DFT (r2SCAN) gives AcH(CN$_2$) (space group #63) a principal EFG component V$_{zz}$ at the Ac site of 27.6 ×10²¹ V/m², an electric field gradient asymmetry η at the actinium nucleus of 0.01, a principal EFG component V$_{zz}$ at the C site of -4.23 ×10²¹ V/m², an electric field gradient asymmetry η at the carbon nucleus of 0.01, a principal EFG component V$_{zz}$ at the N site of 1.22 ×10²¹ V/m² and an electric field gradient asymmetry η at the nitrogen nucleus of 0.63.
DFT (r2SCAN) predicts that strontium magnesium molybdenum oxide (space group #14) has a principal EFG component V$_{zz}$ at the Sr site of -2.49 ×10²¹ V/m², an electric field gradient asymmetry η at the strontium nucleus of 0.13, a magnitude of the Sr quadrupole coupling constant of 18.4 MHz, a frequency of the uppermost Sr NQR line of 3.06 MHz, a principal EFG component V$_{zz}$ at the Mg site of 0.093 ×10²¹ V/m² and an electric field gradient asymmetry η at the magnesium nucleus of 0.59.
DFT (r2SCAN) gives L10 PtZn a principal EFG component V$_{zz}$ at the Zn site of -2.16 ×10²¹ V/m², an electric field gradient asymmetry η at the zinc nucleus of 0.00, a magnitude of the Zn quadrupole coupling constant of 6.38 MHz and a frequency of the uppermost Zn NQR line of 1.91 MHz.
DFT (r2SCAN) predicts that C$_2$Hf$_4$NZn (space group #166) has a principal EFG component V$_{zz}$ at the N site of -0.79 ×10²¹ V/m², an electric field gradient asymmetry η at the nitrogen nucleus of 0.00, a magnitude of the N quadrupole coupling constant of 0.388 MHz and a frequency of the uppermost N NQR line of 0.291 MHz.
DFT (r2SCAN) predicts that Al$_2$CuRh (space group #67) has a principal EFG component V$_{zz}$ at the Rh site of -0.87 ×10²¹ V/m², an electric field gradient asymmetry η at the rhodium nucleus of 0.14, a principal EFG component V$_{zz}$ at the Cu site of 2.09 ×10²¹ V/m², an electric field gradient asymmetry η at the copper nucleus of 0.86, a magnitude of the Cu quadrupole coupling constant of 11.1 MHz and a frequency of the uppermost Cu NQR line of 6.20 MHz.
DFT (r2SCAN) gives YRhPd2B (space group P4/mmm) a principal EFG component V$_{zz}$ at the Y site of 4.56 ×10²¹ V/m², an electric field gradient asymmetry η at the yttrium nucleus of 0.00, a principal EFG component V$_{zz}$ at the Rh site of 0.25 ×10²¹ V/m², an electric field gradient asymmetry η at the rhodium nucleus of 0.00, a principal EFG component V$_{zz}$ at the Pd site of -9.25 ×10²¹ V/m² and an electric field gradient asymmetry η at the palladium nucleus of 0.34.
DFT (r2SCAN) predicts that D019 InTi$_3$ (space group #194) has a principal EFG component V$_{zz}$ at the Ti site of -2.00 ×10²¹ V/m², an electric field gradient asymmetry η at the titanium nucleus of 0.13, a magnitude of the Ti quadrupole coupling constant of 11.9 MHz, a frequency of the uppermost Ti NQR line of 2.55 MHz, a principal EFG component V$_{zz}$ at the In site of 1.32 ×10²¹ V/m² and an electric field gradient asymmetry η at the indium nucleus of 0.00.
r2SCAN+U predicts that anhydrous chrome alum (space group #147) has a principal EFG component V$_{zz}$ at the K site of 1.94 ×10²¹ V/m², an electric field gradient asymmetry η at the potassium nucleus of 0.00, a magnitude of the K quadrupole coupling constant of 2.82 MHz, a frequency of the uppermost K NQR line of 1.41 MHz, a principal EFG component V$_{zz}$ at the Cr site of -0.94 ×10²¹ V/m² and an electric field gradient asymmetry η at the chromium nucleus of 0.00.
r2SCAN+U+rVV10 gives Cs3TlV2Cl9 (space group C2/m) a principal EFG component V$_{zz}$ at the Tl site of -4.47 ×10²¹ V/m², an electric field gradient asymmetry η at the thallium nucleus of 0.15, a principal EFG component V$_{zz}$ at the V site of -3.72 ×10²¹ V/m², an electric field gradient asymmetry η at the vanadium nucleus of 0.13, a magnitude of the V quadrupole coupling constant of 4.68 MHz and a frequency of the uppermost V NQR line of 1.00 MHz.
r2SCAN+rVV10 predicts that K$_2$Se$_4$TlU (space group #10) has a principal EFG component V$_{zz}$ at the Tl site of -4.93 ×10²¹ V/m² and an electric field gradient asymmetry η at the thallium nucleus of 0.73.
DFT (r2SCAN) predicts that AgFe$_2$Pd$_6$ (space group #12) has a principal EFG component V$_{zz}$ at the Fe site of -3.57 ×10²¹ V/m², an electric field gradient asymmetry η at the iron nucleus of 0.11, a principal EFG component V$_{zz}$ at the Ag site of -0.77 ×10²¹ V/m² and an electric field gradient asymmetry η at the silver nucleus of 0.37.
r2SCAN+rVV10 predicts that C$_{28}$H$_{28}$Cl$_6$Fe$_2$N$_4$O$_2$S$_2$ (space group #2) has a principal EFG component V$_{zz}$ at the Fe site of 10.7 ×10²¹ V/m², an electric field gradient asymmetry η at the iron nucleus of 0.23, a principal EFG component V$_{zz}$ at the O site of -14.3 ×10²¹ V/m², an electric field gradient asymmetry η at the oxygen nucleus of 0.33, a magnitude of the O quadrupole coupling constant of 8.85 MHz and a frequency of the uppermost O NQR line of 2.60 MHz.
DFT (r2SCAN) predicts that Li$_3$MnO$_6$Pt (space group #5) has a principal EFG component V$_{zz}$ at the Mn site of 2.67 ×10²¹ V/m², an electric field gradient asymmetry η at the manganese nucleus of 0.03, a magnitude of the Mn quadrupole coupling constant of 21.3 MHz and a frequency of the uppermost Mn NQR line of 6.39 MHz.
DFT (r2SCAN) gives SrIn2O4 (space group Pnma) a principal EFG component V$_{zz}$ at the Sr site of -3.40 ×10²¹ V/m², an electric field gradient asymmetry η at the strontium nucleus of 0.25, a magnitude of the Sr quadrupole coupling constant of 25.0 MHz and a frequency of the uppermost Sr NQR line of 4.15 MHz.
DFT (r2SCAN) predicts that Cr$_2$CuPd$_6$ (space group #69) has a principal EFG component V$_{zz}$ at the Cr site of 1.54 ×10²¹ V/m², an electric field gradient asymmetry η at the chromium nucleus of 0.29, a magnitude of the Cr quadrupole coupling constant of 5.59 MHz, a frequency of the uppermost Cr NQR line of 2.84 MHz, a principal EFG component V$_{zz}$ at the Cu site of -1.44 ×10²¹ V/m² and an electric field gradient asymmetry η at the copper nucleus of 0.71.
r2SCAN+U predicts that MnRhSnO6 (space group P42nm) has a principal EFG component V$_{zz}$ at the Sn site of 6.04 ×10²¹ V/m² and an electric field gradient asymmetry η at the tin nucleus of 0.48.
DFT (r2SCAN) gives C$_2$CoGaV$_4$ (space group #187) a principal EFG component V$_{zz}$ at the Co site of -4.37 ×10²¹ V/m², an electric field gradient asymmetry η at the cobalt nucleus of 0.62, a magnitude of the Co quadrupole coupling constant of 44.4 MHz, a frequency of the uppermost Co NQR line of 9.13 MHz, a principal EFG component V$_{zz}$ at the Ga site of -12.4 ×10²¹ V/m² and an electric field gradient asymmetry η at the gallium nucleus of 0.01.
DFT (r2SCAN) predicts that Ac3AgSiS7 (space group P63) has a principal EFG component V$_{zz}$ at the Ag site of 16.2 ×10²¹ V/m², an electric field gradient asymmetry η at the silver nucleus of 0.00, a principal EFG component V$_{zz}$ at the Ac site of 17.2 ×10²¹ V/m², an electric field gradient asymmetry η at the actinium nucleus of 0.95, a principal EFG component V$_{zz}$ at the Si site of -0.92 ×10²¹ V/m² and an electric field gradient asymmetry η at the silicon nucleus of 0.00.
DFT (r2SCAN) predicts that AlO$_{12}$Tc$_3$ (space group #161) has a principal EFG component V$_{zz}$ at the Al site of -0.139 ×10²¹ V/m², an electric field gradient asymmetry η at the aluminum nucleus of 0.00, a magnitude of the Al quadrupole coupling constant of 0.494 MHz, a frequency of the uppermost Al NQR line of 0.148 MHz, a principal EFG component V$_{zz}$ at the Tc site of -4.85 ×10²¹ V/m² and an electric field gradient asymmetry η at the technetium nucleus of 0.23.
r2SCAN+U predicts that FO$_{11}$V$_6$ (space group #6) has a principal EFG component V$_{zz}$ at the F site of -8.34 ×10²¹ V/m² and an electric field gradient asymmetry η at the fluorine nucleus of 0.67.
r2SCAN+U gives Ca$_2$MoO$_6$Ta (space group #14) a principal EFG component V$_{zz}$ at the Ca site of -2.35 ×10²¹ V/m², an electric field gradient asymmetry η at the calcium nucleus of 0.31, a magnitude of the Ca quadrupole coupling constant of 2.32 MHz, a frequency of the uppermost Ca NQR line of 0.492 MHz, a principal EFG component V$_{zz}$ at the Mo site of -1.19 ×10²¹ V/m² and an electric field gradient asymmetry η at the molybdenum nucleus of 0.70.
r2SCAN+rVV10 gives Al$_4$BaSe$_7$ (space group #31) a principal EFG component V$_{zz}$ at the Ba site of 3.28 ×10²¹ V/m², an electric field gradient asymmetry η at the barium nucleus of 0.29, a magnitude of the Ba quadrupole coupling constant of 18.7 MHz and a frequency of the uppermost Ba NQR line of 9.49 MHz.
DFT (r2SCAN) predicts that ordered Sr$_{0.5}$Ca$_{0.5}$ZnF$_4$ (space group #82) has a principal EFG component V$_{zz}$ at the Sr site of -2.06 ×10²¹ V/m², an electric field gradient asymmetry η at the strontium nucleus of 0.00, a magnitude of the Sr quadrupole coupling constant of 15.2 MHz, a frequency of the uppermost Sr NQR line of 2.53 MHz, a principal EFG component V$_{zz}$ at the Ca site of -0.44 ×10²¹ V/m² and an electric field gradient asymmetry η at the calcium nucleus of 0.00.
DFT (r2SCAN) gives SrGa2Si2 (space group I4/mmm) a principal EFG component V$_{zz}$ at the Sr site of -0.97 ×10²¹ V/m², an electric field gradient asymmetry η at the strontium nucleus of 0.00, a magnitude of the Sr quadrupole coupling constant of 7.15 MHz, a frequency of the uppermost Sr NQR line of 1.19 MHz, a principal EFG component V$_{zz}$ at the Ga site of -5.17 ×10²¹ V/m² and an electric field gradient asymmetry η at the gallium nucleus of 0.00.